Calculated properties

Within r2SCAN+SOC, the (100) surface of SrAu₂Al₂ [No. 129] (slab thickness = 8.9 Å) is found to have a surface energy γ of 1.00 J/m2. The (010) surface of LiCdInSe3 [Cm] (10.5 Å film) was studied in rMS-RPBEl, where its valence band maximum below the vacuum level equals 5.83 eV. Within EAM (force field), the (100) surface of Ag₇Cu [No. 65] (slab thickness = 19.4 Å) is found to have a surface energy γ of 1.05 J/m2. Y₄Au₆SiGe [No. 42] was studied in PET-OMat-S (machine-learned potential) (remark: doubtful: the cell and its end members may not have kept one structure), where its enthalpy of mixing ΔH_mix from the Pmm2 end members Y₂Au₃Ge and Y₂Au₃Si equals -0.932 meV/atom. Within PBEsol, TiPt2Cu [I4/mmm] is found to have a single-crystal elastic constant C33 of 322.1 GPa, a single-crystal elastic constant C44 of 121.8 GPa and a ν_H of 0.312. Within r²SCAN, Zn substituting for In in Fr2ScInBr6 [Fm-3m] (1 in 4) (remark: doubtful) is found to have a substitutional energy of 1.43 eV. V_Pt× (next to 1 Pt and 4 Sb) in BaPt₂Sb₂ [No. 12] (supercell size: 40 atoms) was studied in BLYP, where its mean density of states in a window of roughly ±0.4 eV centred on E_F equals 0.496 states/eV per atom. Within LDA, In₅AlN₅As [No. 1] is found to have a mean density of states in a window of roughly ±0.4 eV centred on E_F of 0.072 states/eV per atom. Within rev-vdW-DF2, Pb_Au in A15 Ti₃Au (1/8 substitution) (remark: doubtful: it includes the strain energy of another functional's geometry) is found to have a substitutional energy of 1.59 eV. Within r²SCAN, the (110) surface of CaY₂Cu [No. 123] (slab thickness = 12.4 Å) is found to have a theoretical VBM–CBM gap of 0.00 eV. Within optPBE-vdW, the (100) surface of Pt₄NiCu₅ [No. 12] (slab thickness = 13.0 Å) is found to have a magnetic moment per atom of 0.12 μ_B/atom. Within PBEsol, Cd_Zn in Mg₃ZnO₄ [No. 44] (1/4 substitution) is found to have a substitutional energy of 1.25 eV. α-mercuric sulfide was studied in LDA, where its theoretical largest spacing between adjacent energy levels near the Fermi level equals 1.296 eV and its theoretical highest occupied to lowest unoccupied eigenvalue gap equals 1.296 eV. In experiments on it, the band gap is 2.0 eV (hexagonal, 300 K). Within HSE06, HgZn₂Se₃ [No. 9] is found to have a ΔH_f of -0.68 eV per atom. Al_In× (site 4 of 4) in In₅Al₃As₈ [No. 16] (supercell size: 32 atoms) was studied in GW (G₀W₀@PBE), where its theoretical largest spacing between adjacent energy levels near the Fermi level equals 1.137 eV and its theoretical highest occupied to lowest unoccupied eigenvalue gap equals 1.137 eV. S_Pt× (next to 1 S and 5 Se) in a sheet of Pt₂SSe₃ (24-atom host supercell, chemical potentials taken from the elemental phases) was studied in MS2 (remark: doubtful: it includes the strain energy of another functional's geometry), where its formation enthalpy equals 2.63 eV. The (101̄0) surface of Ag₂CrO₂ [No. 164] (slab thickness = 5.0 Å) was studied in PBEsol+U, where its magnetic moment per atom equals 0.55 μ_B/atom. Within LDA (VWN), RuIr₃ [No. 123] is found to have a mean density of states in a window of roughly ±0.4 eV centred on E_F of 0.921 states/eV per atom. scheelite-type dysprosium vanadate was studied in PBEsol, where its highest spin magnetic moment among all atomic sites equals 4.871 Bohr magnetons. As measured, DyVO4 (I41/amd) has an ordered moment of 9 μB (for Dy, 1.85 K). Within HISS, Ni₂AuZn [No. 123] (remark: doubtful: the cell isn't fully relaxed) is found to have a V/N of 14.0 Å³/atom. Y substituting for Sr (9-fold site) in Sr4Nb3O10 [I4/mmm] (1 in 8) was studied in HSE12s, where its mean density of states in a window of roughly ±0.4 eV centred on E_F equals 0.232 states/eV per atom. Within r²SCAN, the (010) surface of Ru₂Si [No. 62] (slab thickness = 6.0 Å) is found to have a surface energy γ of 2.39 J/m2. A neutral Pd vacancy (site 3 of 5) in NbMnPd14 [P4/mmm] (32-atom cell) was studied in rMS-RPBEl, where its mean density of states in a window of roughly ±0.4 eV centred on E_F equals 1.023 states/eV per atom, its spin polarization ratio near the Fermi energy equals -4.22 %, its net μ_spin per cell equals 9.881 Bohr magnetons and its highest spin magnetic moment among all atomic sites equals 4.096 Bohr magnetons. Within PBE0+SOC, AgCuAl₂Te₄ [No. 82] is found to have a theoretical largest spacing between adjacent energy levels near the Fermi level of 2.525 eV and a theoretical highest occupied to lowest unoccupied eigenvalue gap of 2.525 eV. Within r²SCAN, Be₂HgZnTe₄ [No. 8] is found to have an a-axis lattice constant of 7.295 Å, a lattice constant b of 4.215 Å, a lattice parameter c of 14.13 Å, a calculated density of 6.071 g cm⁻³, a mean NN distance of 2.546 Å and a mean separation ⟨d⟩ between tellurium and its 4 closest neighbors of 2.611 Å. Hg_Al in KAg₂AlF₆ [No. 148] (1/4 substitution) was studied in r²SCAN, where its substitutional energy equals 10.01 eV. Within r2SCAN+SOC, Y_Sc (14-fold site) in Sc₄PtCu₂Ga [No. 166] (1/16 substitution) (remark: doubtful: it includes the strain energy of another functional's geometry) is found to have a substitutional energy of 0.25 eV. The (110) surface of W3MoCr2 [P4/mmm] (8.6 Å film) was studied in MACE-MPA-0 (machine-learned potential), where its surface energy γ equals 2.98 J/m2. A (100) film of Co2Ge (about 7 Å thick, with Ni for the outermost Co) was studied in r²SCAN, where its mean density of states in a window of roughly ±0.2 eV centred on E_F equals 0.713 states/eV per atom, its spin polarization ratio near the Fermi energy equals -45.59 % and its highest spin magnetic moment among all atomic sites equals 2.022 Bohr magnetons. Within TPSSh, Be₃ZnCd₂Se₃Te₃ [No. 157] (remark: doubtful: it includes the strain energy of another functional's geometry) is found to have an enthalpy of mixing ΔH_mix from the P3m1 end members BeCdSeTe and BeZnSeTe of -2.040 meV/atom. Within HSE06, Ti5Te4 [I4/m] is found to have a mean density of states in a window of roughly ±0.2 eV centred on E_F of 0.515 states/eV per atom. Y₆PdIn₂ [No. 189] was studied in HSE06, where its mean density of states in a window of roughly ±0.4 eV centred on E_F equals 1.021 states/eV per atom.